Task: estimate the Boltzmann transport at a constant relaxation time (r²SCAN's bands fitted to HSE06's, with spin-orbit coupling) result for Sc2YN3 (P-3m1) (temperature: 300, bands: hse06, doping: 19).
Answer: Seebeck coefficient at 300 K and a hole concentration of 10¹⁹ cm⁻³ in the constant relaxation time approximation 274 μV K⁻¹, conductivity effective mass m*_c for 10¹⁹ cm⁻³ p-type doping at 300 K 0.50 m_0, hole Fermi-surface complexity factor (carrier density 10¹⁹ cm⁻³, T = 300 K) 2.1, p-type PF_max (300 K, τ = 10 fs) 9.4 μW/(cm K²), peak thermoelectric power factor (PF) for holes along the most favourable axis at 300 K with a constant relaxation time of 10 fs 9.7 μW/(cm K²) and best-to-worst-axis S²σ ratio at 300 K, at the hole concentration that maximizes the best-axis S²σ 1.1